Li₆Cl₅I (Cmmm)
functional: PBEsol
density: 2.627 g/cm³
mean distance to the nearest neighbour: 2.520 Å
lattice constant a: 5.295 Å
lattice constant b: 15.63 Å
lattice constant c: 5.282 Å
mean distance from the Li site to its 6 nearest neighbours: 2.633 Å

ZrNb₄AlN₆ (P3m1)
functional: PBEsol
density: 7.633 g/cm³
mean distance to the nearest neighbour: 2.151 Å
lattice constant a: 3.063 Å
lattice constant c: 15.37 Å
mean distance from the Al site to its 6 nearest neighbours: 2.087 Å

wurtzite AlAs (P63mc)
functional: r2SCAN
density: 3.699 g/cm³
mean distance to the nearest neighbour: 2.456 Å
lattice constant a: 4.005 Å
lattice constant c: 6.587 Å
mean distance from the Al site to its 4 nearest neighbours: 2.458 Å
measured: AlAs (zincblende, F-43m): density = 3.76 g/cm³ (calculated from lattice parameter)

Pd₃In₃Sn₂ (R3m)
functional: PBE
density: 8.304 g/cm³
mean distance to the nearest neighbour: 2.812 Å
lattice constant a: 4.532 Å
lattice constant c: 30.40 Å
mean distance from the In site to its first shell of neighbours: 3.371 Å

CsW₂O₆ (Fd3̄m), -1.5% isotropic strain within the (001) plane
functional: PBEsol
density: 7.296 g/cm³
mean distance to the nearest neighbour: 2.063 Å
shortest distance from O to its first shell of neighbours: 1.914 Å
longest distance from O to its first shell of neighbours: 1.929 Å
strain normal to the (001) plane: 1.060 %

ordered MoSe₁.₂₅Te₀.₇₅ (P3m1)
functional: PBE+D3(BJ)
density: 7.542 g/cm³
mean distance to the nearest neighbour: 2.594 Å
lattice constant a: 3.357 Å
lattice constant c: 26.20 Å
mean distance from the Mo site to its 6 nearest neighbours: 2.601 Å

PbAl₂ZrO₆ (I4̄2m)
functional: PBEsol
density: 7.225 g/cm³
mean distance to the nearest neighbour: 1.994 Å
lattice constant a: 5.215 Å
lattice constant c: 7.578 Å
mean distance from the Al site to its 6 nearest neighbours: 1.916 Å

Ta₂VTiSi₄ (Pmm2)
functional: r2SCAN
density: 7.986 g/cm³
mean distance to the nearest neighbour: 2.583 Å
lattice constant a: 3.031 Å
lattice constant b: 8.037 Å
lattice constant c: 4.891 Å
mean distance from the V site to its 6 nearest neighbours: 2.550 Å

Ni₄TiAl₃ (Im3̄m)
functional: PBEsol
density: 6.236 g/cm³
mean distance to the nearest neighbour: 2.505 Å
lattice constant a: 5.785 Å
mean distance from the Ti site to its 8 nearest neighbours: 2.505 Å

CsCl-type TiRu
functional: PBE
density: 8.457 g/cm³
mean distance to the nearest neighbour: 2.668 Å
lattice constant a: 3.081 Å
mean distance from the Ti site to its 8 nearest neighbours: 2.668 Å
measured: a = 3.067 Å (B2)

Y₂InN₃ (C2/m)
functional: PBEsol
density: 6.743 g/cm³
mean distance to the nearest neighbour: 2.386 Å
lattice constant a: 5.896 Å
lattice constant b: 10.20 Å
lattice constant c: 5.829 Å
β of the conventional cell: 109.9 °

Cd₂Sn₂SeTe₃ (P4/mmm)
functional: PBE
density: 6.511 g/cm³
mean distance to the nearest neighbour: 3.038 Å
lattice constant a: 4.352 Å
lattice constant c: 12.44 Å
mean distance from the Cd site to its 6 nearest neighbours: 3.090 Å

CaMnPb (P4/nmm)
functional: PBEsol
remark: not the ground state
density: 6.733 g/cm³
mean distance to the nearest neighbour: 2.951 Å
lattice constant a: 4.495 Å
lattice constant c: 7.378 Å
mean distance from the Pb site to its 4 nearest neighbours: 2.797 Å

stannic oxide (P6₂22)
functional: PBEsol
density: 3.680 g/cm³
mean distance to the nearest neighbour: 1.934 Å
lattice constant a: 5.980 Å
lattice constant c: 6.588 Å
shortest distance from Sn to another atom: 1.934 Å
measured: SnO2 (cassiterite, P42/mnm): density = 6.99 g/cm³ (gem-quality mineral)

Ga₁₂P₆As₃BiSb₂ (P1)
functional: PBEsol
density: 5.130 g/cm³
mean distance to the nearest neighbour: 2.405 Å
lattice constant a: 8.048 Å
lattice constant b: 8.967 Å
lattice constant c: 8.982 Å
mean distance from the Ga site to its 4 nearest neighbours: 2.464 Å

ordered Ga₀.₅Al₀.₅As (P4̄m2)
functional: PBEsol
density: 4.484 g/cm³
mean distance to the nearest neighbour: 2.456 Å
lattice constant a: 4.016 Å
lattice constant c: 11.32 Å
mean distance from the As site to its 4 nearest neighbours: 2.457 Å